First-principles data

Mg3Hf5N8 (R-3m, rhombohedral) by r2SCAN meta-GGA → shear modulus of elasticity 167 GPa, Young's modulus (Y) 401 GPa
Pd6PbSn (P4/mmm, tetragonal) by r2SCAN meta-GGA → shear modulus of elasticity 55 GPa, Young's modulus (Y) 147 GPa
Ca2Fe2N3 (C2/m, monoclinic) by r2SCAN meta-GGA → shear modulus of elasticity 56 GPa, Young's modulus (Y) 144 GPa
CuBe7Al (I41md) by r2SCAN meta-GGA → shear modulus of elasticity 125 GPa, Young's modulus (Y) 284 GPa
MgTi2N3 (P-3m1, trigonal) by r2SCAN meta-GGA → shear modulus of elasticity 184 GPa, Young's modulus (Y) 440 GPa
PtAl4 (C2/m, monoclinic) by r2SCAN meta-GGA → shear modulus of elasticity 71 GPa, Young's modulus (Y) 177 GPa
ScPtCd (Cmcm, orthorhombic) by r2SCAN meta-GGA → shear modulus of elasticity 38 GPa, Young's modulus (Y) 103 GPa
Cs2AgSbSe4 (Fddd) by r2SCAN+rVV10 → shear modulus of elasticity 6 GPa, Young's modulus (Y) 15 GPa
LiTiO2 (P-4m2, tetragonal) by r2SCAN meta-GGA → shear modulus of elasticity 94 GPa, Young's modulus (Y) 231 GPa
Sc4BiS2 (Cmcm, orthorhombic) by r2SCAN meta-GGA → shear modulus of elasticity 45 GPa, Young's modulus (Y) 115 GPa
Sb3AsS6 (Pmc21, orthorhombic) by r2SCAN+rVV10 → shear modulus of elasticity 17 GPa, Young's modulus (Y) 41 GPa
AlHf4Se4S4 (F-43m, cubic) by r2SCAN+rVV10 → shear modulus of elasticity 29 GPa, Young's modulus (Y) 76 GPa
SnGeSeS (Pmc21) by r2SCAN+rVV10 → shear modulus of elasticity 22 GPa, Young's modulus (Y) 53 GPa
CdVO3 (Pnma, orthorhombic) by r2SCAN+U → shear modulus of elasticity 34 GPa, Young's modulus (Y) 92 GPa
RaN4 (Pnma, orthorhombic) by r2SCAN meta-GGA → shear modulus of elasticity 14 GPa, Young's modulus (Y) 37 GPa
RaSiO3 (Pnma) by r2SCAN meta-GGA → shear modulus of elasticity 26 GPa, Young's modulus (Y) 67 GPa
KAu (P63/mmc, hexagonal) by r2SCAN+rVV10 → shear modulus of elasticity 11 GPa, Young's modulus (Y) 30 GPa
GaGe6As (I-42m, tetragonal) by r2SCAN meta-GGA → shear modulus of elasticity 50 GPa, Young's modulus (Y) 121 GPa
Ni2RuAl3 (P4/mmm, tetragonal) by r2SCAN meta-GGA → shear modulus of elasticity 108 GPa, Young's modulus (Y) 272 GPa
LiCdIn2 (P4/mmm, tetragonal) by r2SCAN meta-GGA → shear modulus of elasticity 16 GPa, Young's modulus (Y) 43 GPa
LuOBr (R-3m, rhombohedral) by r2SCAN+rVV10 → shear modulus of elasticity 24 GPa, Young's modulus (Y) 60 GPa
InGaO3 (R3c, rhombohedral) by r2SCAN meta-GGA → shear modulus of elasticity 81 GPa, Young's modulus (Y) 213 GPa
ordered HgTa0.5Nb0.5HS2 (P-6m2, hexagonal) by r2SCAN+rVV10 → shear modulus of elasticity 22 GPa, Young's modulus (Y) 57 GPa
LiCuAs (F-43m, cubic) by DFT (PBEsol) → shear modulus of elasticity 29 GPa, Young's modulus (Y) 77 GPa